First-principles data

Task: estimate the r2SCAN+rVV10 result for SiH2(NHtBu)2 adsorbed on Si(111), with one H on each top Si atom (undissociated, 0.65 molecules/nm²).
Answer: surface preparation energy (distortion to the adsorption geometry) 0.03 eV, deformation energy of the adsorbate 0.03 eV, adsorbate-slab interaction energy, excluding deformation energies -0.49 eV and nonlocal dispersion component of E_ads -0.43 eV

Q: What does r2SCAN+rVV10 give for AlMeCl2 adsorbed on α-quartz SiO2(0001) with 9.7 geminal silanols per nm² (coverage 0.70 per nm², intact)?
A: The surface preparation energy (distortion to the adsorption geometry) is 0.52 eV, the deformation energy of the adsorbate is 0.35 eV, the adsorbate-slab interaction energy, excluding deformation energies is -2.40 eV and the nonlocal dispersion component of E_ads is -0.29 eV.

Q: What does r2SCAN+rVV10 give for F2/hydroxylated anatase TiO2(001), terminal OH density 4.7 nm⁻² (undissociated, 0.78 molecules/nm²) (remark: the real surface's reconstruction is left out; at best metastable, as a reacted form is lower in r2SCAN+rVV10)?
A: The surface preparation energy (distortion to the adsorption geometry) is 0.04 eV, the deformation energy of the adsorbate is 0.11 eV, the adsorbate-slab interaction energy, excluding deformation energies is -0.40 eV, the nonlocal dispersion component of E_ads is -0.09 eV, the ΔE_ZPE on adsorption is 0.02 eV and the highest harmonic wavenumber of the adsorbate is 697 cm^-1.

Task: estimate the r2SCAN+rVV10 result for HCl on the fluorinated α-Al2O3 (1-102) face with 8.2 on-top F and 8.2 bridging F per square nanometre (undissociated, 0.82 molecules/nm²) (remark: the surface is metastable, as it has a lower form).
Answer: surface preparation energy (distortion to the adsorption geometry) 0.04 eV, deformation energy of the adsorbate 0.00 eV, adsorbate-slab interaction energy, excluding deformation energies -0.29 eV, nonlocal dispersion component of E_ads -0.12 eV, ΔE_ZPE on adsorption 0.04 eV and highest harmonic wavenumber of the adsorbate 2931 cm^-1

Task: estimate the r2SCAN+rVV10 result for HCHO adsorbed on bare TiSi2(001), Strukturbericht type C54 (undissociated, 0.64 molecules/nm²) (remark: the thin slab distorts; the surface is metastable, as it has a lower form).
Answer: surface preparation energy (distortion to the adsorption geometry) 0.16 eV, deformation energy of the adsorbate 2.63 eV, adsorbate-slab interaction energy, excluding deformation energies -5.37 eV, nonlocal dispersion component of E_ads -0.20 eV, ΔE_ZPE on adsorption 0.08 eV and highest harmonic wavenumber of the adsorbate 3043 cm^-1

Task: estimate the r2SCAN+rVV10 result for O2 adsorbed on fluorinated monoclinic ZrO2(-111), with 18.0 F per nm² (coverage 0.75 per nm², intact) (remark: the surface is metastable, as it has a lower form).
Answer: surface preparation energy (distortion to the adsorption geometry) 0.01 eV, deformation energy of the adsorbate 0.00 eV, adsorbate-slab interaction energy, excluding deformation energies -0.20 eV, nonlocal dispersion component of E_ads -0.13 eV, ΔE_ZPE on adsorption 0.02 eV and highest harmonic wavenumber of the adsorbate 1619 cm^-1

Q: What does r2SCAN+rVV10 give for CH3CH2SH on pristine MgO(100) (undissociated, 0.71 molecules/nm²)?
A: The surface preparation energy (distortion to the adsorption geometry) is 0.04 eV, the deformation energy of the adsorbate is 0.02 eV, the adsorbate-slab interaction energy, excluding deformation energies is -0.60 eV and the nonlocal dispersion component of E_ads is -0.23 eV.

Task: estimate the r2SCAN+rVV10 result for AsH3 adsorbed on chlorinated monoclinic HfO2(-111), with 2.3 terminal Cl and 6.9 bridging Cl per nm² (coverage 0.76 per nm², intact).
Answer: surface preparation energy (distortion to the adsorption geometry) 0.00 eV, deformation energy of the adsorbate 0.00 eV, adsorbate-slab interaction energy, excluding deformation energies -0.22 eV, nonlocal dispersion component of E_ads -0.14 eV, ΔE_ZPE on adsorption 0.03 eV and highest harmonic wavenumber of the adsorbate 2213 cm^-1

Q: What does r2SCAN+rVV10 give for TiCl4 on clean Ru(10-10) (undissociated, 1.09 molecules/nm²)?
A: The surface preparation energy (distortion to the adsorption geometry) is 0.21 eV, the deformation energy of the adsorbate is 4.42 eV, the adsorbate-slab interaction energy, excluding deformation energies is -9.36 eV, the nonlocal dispersion component of E_ads is -0.84 eV, the ΔE_ZPE on adsorption is 0.00 eV and the highest harmonic wavenumber of the adsorbate is 289 cm^-1.

Task: estimate the r2SCAN+rVV10 result for clean TaC(100) with adsorbed TiCl4 (undissociated, 0.78 molecules/nm²).
Answer: surface preparation energy (distortion to the adsorption geometry) 0.93 eV, deformation energy of the adsorbate 3.16 eV, adsorbate-slab interaction energy, excluding deformation energies -8.81 eV, nonlocal dispersion component of E_ads -0.70 eV, ΔE_ZPE on adsorption 0.04 eV and highest harmonic wavenumber of the adsorbate 344 cm^-1

Q: What does r2SCAN+rVV10 give for SiMe3(NMe2) adsorbed on a free monolayer of WSe2 (undissociated, 0.66 molecules/nm²)?
A: The surface preparation energy (distortion to the adsorption geometry) is 0.00 eV, the deformation energy of the adsorbate is 0.01 eV, the adsorbate-slab interaction energy, excluding deformation energies is -0.54 eV and the nonlocal dispersion component of E_ads is -0.42 eV.

Task: estimate the r2SCAN+rVV10 result for SiMe3(OH) adsorbed on β-Si3N4(0001) with 6.0 NH2 and 6.0 NH per nm² (undissociated, 0.67 molecules/nm²).
Answer: surface preparation energy (distortion to the adsorption geometry) 0.42 eV, deformation energy of the adsorbate 0.07 eV, adsorbate-slab interaction energy, excluding deformation energies -1.16 eV and nonlocal dispersion component of E_ads -0.33 eV

Task: estimate the r2SCAN+rVV10 result for SiPh(OMe)3 adsorbed on bare β-Mo2N(001) (coverage 0.69 per nm², intact) (remark: the surface is metastable, as it has a lower form).
Answer: surface preparation energy (distortion to the adsorption geometry) 0.82 eV, deformation energy of the adsorbate 2.19 eV, adsorbate-slab interaction energy, excluding deformation energies -7.52 eV and nonlocal dispersion component of E_ads -1.21 eV

Task: estimate the r2SCAN+rVV10 result for EtI adsorbed on bare W(110) (undissociated, 0.88 molecules/nm²) (remark: at best metastable, as a reacted form is lower in r2SCAN+rVV10).
Answer: surface preparation energy (distortion to the adsorption geometry) 0.08 eV, deformation energy of the adsorbate 0.05 eV, adsorbate-slab interaction energy, excluding deformation energies -1.68 eV and nonlocal dispersion component of E_ads -0.46 eV

Task: estimate the r2SCAN+rVV10 result for Ru(EtCp)2 adsorbed on bare amorphous InGaZnO4 (coverage 0.86 per nm², intact) (remark: one small patch, and a learned potential made the glass; a bond of the surface opens).
Answer: surface preparation energy (distortion to the adsorption geometry) 1.52 eV, deformation energy of the adsorbate 0.27 eV, adsorbate-slab interaction energy, excluding deformation energies -3.53 eV and nonlocal dispersion component of E_ads -0.63 eV

Task: estimate the r2SCAN+rVV10 result for SiCl4 on clean Mo(110) (undissociated, 0.89 molecules/nm²) (remark: at best metastable, as a reacted form is lower in r2SCAN+rVV10).
Answer: surface preparation energy (distortion to the adsorption geometry) 0.08 eV, deformation energy of the adsorbate 0.02 eV, adsorbate-slab interaction energy, excluding deformation energies -0.87 eV, nonlocal dispersion component of E_ads -0.53 eV, ΔE_ZPE on adsorption 0.01 eV and highest harmonic wavenumber of the adsorbate 599 cm^-1

Q: What does r2SCAN+rVV10 give for HNMe2 adsorbed on TiN(111), with a full layer of O in the places of the next N, and H on one O in three (coverage 1.08 per nm², intact) (remark: an idealized termination; at best metastable, as a reacted form is lower in r2SCAN+rVV10)?
A: The surface preparation energy (distortion to the adsorption geometry) is 0.70 eV, the deformation energy of the adsorbate is 0.04 eV, the adsorbate-slab interaction energy, excluding deformation energies is -1.71 eV and the nonlocal dispersion component of E_ads is -0.27 eV.

Task: estimate the r2SCAN+rVV10 result for NO adsorbed on hydroxylated hexagonal La2O3(0001), with 10.0 OH per nm² (coverage 0.83 per nm², intact) (remark: one of several forms of this termination; the surface is metastable, as it has a lower form).
Answer: surface preparation energy (distortion to the adsorption geometry) 0.05 eV, deformation energy of the adsorbate 0.00 eV, adsorbate-slab interaction energy, excluding deformation energies -0.47 eV, nonlocal dispersion component of E_ads -0.14 eV, ΔE_ZPE on adsorption 0.03 eV and highest harmonic wavenumber of the adsorbate 1857 cm^-1

Task: estimate the r2SCAN+rVV10 result for SiCl4 on clean Ti(0001) (undissociated, 0.84 molecules/nm²) (remark: the slab's magnetism is unchecked; the slab's magnetism is probably much exaggerated; at best metastable, as a reacted form is lower in r2SCAN+rVV10).
Answer: surface preparation energy (distortion to the adsorption geometry) 0.04 eV, deformation energy of the adsorbate 0.01 eV, adsorbate-slab interaction energy, excluding deformation energies -0.55 eV, nonlocal dispersion component of E_ads -0.38 eV, ΔE_ZPE on adsorption 0.00 eV and highest harmonic wavenumber of the adsorbate 604 cm^-1

Q: What does r2SCAN+rVV10 give for iPrOH adsorbed on amorphous Si2N2O with 1.7 NH2, 3.4 OH and 3.4 NH per nm² (coverage 0.85 per nm², intact) (remark: one small patch, and a learned potential made the glass; the surface is metastable, as it has a lower form)?
A: The surface preparation energy (distortion to the adsorption geometry) is 0.15 eV, the deformation energy of the adsorbate is 0.02 eV, the adsorbate-slab interaction energy, excluding deformation energies is -1.15 eV and the nonlocal dispersion component of E_ads is -0.24 eV.